chalcopyrite CuGaTe2, uniaxial strain ∥ [110]: -1.5% | MACE-MPA-0+D3(BJ) (machine-learned potential) | ΔE vs. the undeformed cell 1.251 meV/atom | uniaxial stress σ (positive in tension) -0.986 GPa